Calculated properties

crystal	symmetry	system	method	remark	ordinary low-field Hall coefficient R<sub>H</sub> for B ∥ a at 295 K (negative for electrons) [×10⁻¹⁰ m³/C]	ordinary low-field Hall coefficient R<sub>H</sub> for B ∥ b at 295 K (negative for electrons) [×10⁻¹⁰ m³/C]	ordinary Hall resistivity per unit field ρ<sub>H</sub>/B at 295 K for weak B along c (negative for electron-like conduction) [×10⁻¹⁰ m³/C]	orientationally averaged weak-field ordinary Hall coefficient at 295 K [×10⁻¹⁰ m³/C]
Au1 Na1 Sn1	Pnma	DFT-r2SCAN optimised structure, b<sub>0</sub> < a<sub>0</sub> < c<sub>0</sub>	PBEsol + Boltzmann transport with a constant relaxation time	the same calculation in r2SCAN missed its lab check on Hall coefficients for a constant mean free path	0.454	-1.40	-4.22	-1.72